Simulation summary

With PBEsol+D3(BJ), we obtain for substitutional As on the Sb site in aurostibite (gold diantimonide) (1 in 16) a mean density of states in a window of roughly ±0.4 eV centred on EF of 0.402 states/eV per atom.
With DFT (PBE), we obtain for NiPtSi2(0 1 0) (space group Pmc21) (5.7 Å film) (remark: doubtful: it includes the strain energy of another functional's geometry) a specific surface energy of 2.05 J/m^2.
With BLYP, we obtain for GeHfO7Sc2 (space group Cm) a calculated lowest direct bandgap of 4.564 eV.
With DFT (PBE), we obtain for substitutional O on the N site (site 3 of 6) in Hf2N6Nb3Ti (space group P3m1) (16.7% O) a mean density of states in a window of roughly ±0.4 eV centred on EF of 0.377 states/eV per atom.
Calculations on the (11-20) surface of Cd2AsBr (space group P3m1) (9.0 Å film) with DFT (PBE) yield a VBM depth below vacuum of 5.14 eV.
Calculations on the (11-20) surface of ZrVWC2 (space group R3m) (7.7 Å film) with DFT (PBEsol) yield a workfunction of 3.56 eV.
Calculations on a neutral Se-on-I antisite defect (site 3 of 4) in I4SSb4Se3 (space group Pm) (24-atom cell) with PBE+D3(BJ) yield a mean outward NN displacement Δr around the defect of -0.237 Å and a maximum host-atom displacement of 0.240 Å.
Calculations on Al2C3Cs3Nb(10-10) (space group P-62m) (5.4 Å film) with optB88-vdW yield a workfunction of 1.70 eV.